Calculated properties

1. ZrS₂ in P4₂/nmc: DFT-LDA volume 19.6 Å³/atom
2. WReS₄ in P6̄m2: GGA-PBE (remark: doubtful: it includes the strain energy of another functional's geometry) formation energy -0.53 eV/atom
3. Sr₂PNbTe₆ in P3̄m1: MACE-MPA-0 (machine-learned potential) lowest optical phonon at the zone centre (negative if imaginary) -71.94 cm⁻¹
4. HfSnSSe₃, 2D sheet, -1.5% in-plane biaxial strain: r²SCAN electron affinity 6.11 eV
5. CoNiSSe in P-6m2: GGA-PBE lattice constant a 3.519 Å, lattice constant c 20.94 Å, density 6.764 g/cm³, mean distance to the nearest neighbour 2.395 Å
6. IrPtSi₂ in P2₁/m, under biaxial strain of -3.6% in the (001) plane: PET-OMat-S (machine-learned potential) volume 14.4 Å³/atom
7. WTe₂, 2D sheet: HSE03 electron affinity 3.57 eV
8. LiScS2 in R-3m, -3% biaxial strain in the (0001) plane, other dimensions held: GGA-PBEsol mean distance to the nearest neighbour 2.528 Å, shortest distance from Li to its first shell of neighbours 2.543 Å, longest distance from Li to its first shell of neighbours 2.543 Å
9. TiCo₂NiSi₂ in Pmc2₁, uniaxial strain ε = -3% along [100]: GGA-PBEsol volume 11.4 Å³/atom
10. B2 RhFe: r²SCAN (remark: doubtful: it includes the strain energy of another functional's geometry) formation energy -0.24 eV/atom
11. Ga₃PAsSb in P3m1, using the In₃PAsSb cell parameters: PET-OMat-S (machine-learned potential) elastic constant C44 23.22 GPa, Poisson's ratio (Hill average) -0.008, longitudinal speed of sound in a polycrystal 3.463 km/s, transverse speed of sound in a polycrystal 2.458 km/s, elastic Debye temperature 253.1 K
12. Mo3Ni in Pm-3m: GGA-PBEsol density of states within about 0.2 eV of the Fermi level 0.809 states/eV per atom, mean Fermi velocity 5.234 10⁵ m/s, shear modulus (Hill average) 89.14 GPa, Young's modulus (Hill average) 240.3 GPa, elastic constant C11 319.0 GPa, elastic constant C12 236.0 GPa
13. B₂NAs in R3m: PET-OMat-S (machine-learned potential) formation energy 0.13 eV/atom
14. K₃TaNb₂O₉ in P4/mmm, +2.25% shear deformation between [001] and [110]: GGA-PBEsol computed smallest direct gap 2.042 eV
15. trirutile NiTa₂O₆, ferromagnetic: revTPSS net magnetic moment 0.22 μB/atom
16. ZrSSe in P3̄m1: HSE06@PBE computed band gap 1.28 eV; vs experimental value: band gap = 1.46 eV (single crystal, n-type, approximate)
17. CoNi2Cu in I-4m2: PET-OMat-S (machine-learned potential) elastic constant C44 113.9 GPa, Poisson's ratio (Hill average) 0.316, longitudinal speed of sound in a polycrystal 5.636 km/s, transverse speed of sound in a polycrystal 2.921 km/s, elastic Debye temperature 437.4 K
18. Sn2Ge3SiN8 in Cm: PET-OMAD-S (machine-learned potential) (remark: without LO-TO splitting) highest zone-center phonon frequency 862 cm-1
19. Na₂OsO₄ in P6̄2m, under biaxial strain of -3.6% in the (0001) plane: GGA-PBE strain normal to the (0001) plane 1.255 %
20. HfTi3O8 in P2, +0.75% biaxial strain in the (001) plane: PET-OMAD-S (machine-learned potential) energy relative to the unstrained cell 1.233 meV/atom, mean in-plane stress, positive in tension 2.455 GPa
21. low kalsilite (KAlSiO₄), under biaxial strain of +2% in the (0001) plane: GGA-PBEsol lattice constant a 5.261 Å, lattice constant c 8.757 Å, density 2.502 g/cm³, mean distance to the nearest neighbour 1.841 Å, shortest distance from O to its first shell of neighbours 1.625 Å, longest distance from O to its first shell of neighbours 1.757 Å; vs experimental value: unstrained KAlSiO4 (kalsilite, P63): a = 5.1, c = 8.7 Å, density = 2.6 g/cm³
22. In2GaAlN4 in P3m1, +0.8% biaxial strain in the (0001) plane: GGA-PBEsol strain normal to the (0001) plane -0.484 %
23. Hf₃SiO₈ in P2/m: HSE06@PBE computed band gap 4.90 eV
24. Ca₂TiTaO₆ in P4/mmm: MACE-MPA-0 (machine-learned potential) volume 12.5 Å³/atom